| crystal | space group | case | method | IP [eV] |
|---|---|---|---|---|
| (010)-oriented aluminum tetraoxycarbide surface | Cmc2_1, orthorhombic | - | r²SCAN | 5.47 |
| Rb2CrF5 | Pnma | (001) surface | r2SCAN+rVV10 | 4.34 |
| (01-12)-oriented SrZrB2O6 surface | R-3, rhombohedral | - | r²SCAN | 7.50 |
| MgFeO(BO3) | Pnma | (210) surface | r2SCAN+U | 6.27 |